Within r2SCAN, RuAl₂₄B₇N₃₂ in P1, No. 1 (remark: the magnetic order is undecided) is found to have a net spin moment of 0.02 Bohr magnetons per atom.

a Lu₃P₂S(101̄2) slab in P3̄m1, No. 164 was studied in r2SCAN, where its adsorption energy of intact NH₃ (r²SCAN) equals -1.07 eV.

Within r2SCAN, ScAgSr₂O₄ in P4/mmm, No. 123 is found to have a bulk modulus of 96 GPa.

Within r2SCAN+rVV10, CaSb2 in P21/m is found to have a lowest antisite pair formation energy of 1.67 eV.

Within r2SCAN, the (01-15) surface of Hf4AuC2N in R-3m is found to have a work function φ of 3.41 eV.

Within PBEsol, ScCaAs in I4/mmm, No. 139 is found to have a net spin moment of 0.19 Bohr magnetons per atom.

In₃Te₂ in R3̄m, No. 166 was studied in r2SCAN, where its enthalpy of formation equals -0.34 eV per atom.

a lithium monoboride(0001) slab in R3̄m, No. 166 was studied in r2SCAN+rVV10, where its work function φ equals 2.36 eV.